First-principles data

formula, space group, system, functional, remark, substitution energy E_sub [eV]
Sc2CoAl4Ge2, I4/mmm, "In substituting for Ge, 1 in 8", DFT-LDA, doubtful: it includes the strain energy of another functional's geometry, 0.97
TiSnTe4, I-4, "Sb substituting for Sn, 1 in 5", MS2, doubtful: it includes the strain energy of another functional's geometry, 0.73
tetragonal Hf3TaMn4, No. 123, "Bi on the Ta site (Bi_Ta), 1 in 4", SevenNet-0 (machine-learned potential), -, 2.10
laitakarite (Bi4Se3), -, "Sc on the Bi site (Sc_Bi) (6-fold site), 1 in 16", DFT-LDA, doubtful: it includes the strain energy of another functional's geometry, -2.81
orthorhombic Sr4PSe2, No. 63, "Te on the P site (Te_P), 1 in 6", HSE, -, -0.64
monoclinic SbAs3Te6, No. 11, "Pb on the As site (Pb_As) (site 1 of 3), 1 in 12", PET-OMat-S+D3(BJ) (machine-learned potential), -, -0.27
hexagonal BaSr4InAl5, No. 187, "Sn on the Al site (Sn_Al) (3-fold site), 1 in 20", PET-OMAD-S (machine-learned potential), -, -0.93
V7Pt, Im-3m, "Pd substituting for Pt, 1 in 4", MACE-MPA-0 (machine-learned potential), -, 1.01
tetragonal Cs2TaSI5, No. 107, "Br on the S site (Br_S), 1 in 4", BEEF-vdW, doubtful: it includes the strain energy of another functional's geometry, -0.02
tetragonal MoRh6Sn, No. 123, "Ge on the Sn site (Ge_Sn), 1 in 4", BEEF-vdW, doubtful: it includes the strain energy of another functional's geometry, 0.21
cubic Ba2YPdO6, No. 225, "Zr on the Y site (Zr_Y), 1 in 4", r2SCAN+SOC, -, -2.22
hexagonal Y2IrGa3, No. 194, "Al on the Ga site (Al_Ga), 1 in 18", r2SCAN+D3(BJ)-ATM+SOC, doubtful: it includes the strain energy of another functional's geometry, -0.06
Hf2NiAl3, P63/mmc, "Zr substituting for Hf, 1 in 12", r²SCAN, -, -0.14
orthorhombic BaCaPb, No. 62, "Sn on the Pb site (Sn_Pb), 1 in 8", r²SCAN, -, -0.11
monoclinic Cu2HgSiSTe3, No. 8, "Sb on the Te site (Sb_Te) (site 1 of 2), 1 in 12", GGA-PBEsol, -, 0.65
Chevrel-phase Mo3Te4, -, "Ag on the Mo site (Ag_Mo), 1 in 12", r²SCAN, -, 1.55
monoclinic Ti6O7, No. 12, "Se on the O site (Se_O) (site 3 of 4), 1 in 14", SCAN+rVV10, doubtful: it includes the strain energy of another functional's geometry, 5.31
trigonal RuRhCo, No. 156, "Mn on the Rh site (Mn_Rh), 1 in 9", HSE, doubtful: it includes the strain energy of another functional's geometry, -0.07
tetragonal HfCrN, No. 129, "Fe on the Cr site (Fe_Cr), 1 in 8", DFT-LDA, doubtful: it includes the strain energy of another functional's geometry, 1.07
B2 PdAl, -, "Fe on the Pd site (Fe_Pd), 1 in 16", MS-PBEl, doubtful: it includes the strain energy of another functional's geometry, 1.23
trigonal GeBi4STe6, No. 164, "Sb on the Bi site (Sb_Bi) (next to 6 Te), 1 in 12", rVV10, -, 0.24
Ag2FeSnSe4, Pmn21, "Pb substituting for Sn, 1 in 4", r²SCAN, -, 0.38
LiAgAl2S4, I-4, "As substituting for S, 1 in 16", r2SCAN+D3(BJ)-ATM, doubtful: it includes the strain energy of another functional's geometry, 2.85
rhombohedral PtPd3Al3Ge, No. 146, "In on the Pd site (In_Pd), 1 in 12", HSE, doubtful: it includes the strain energy of another functional's geometry, 3.59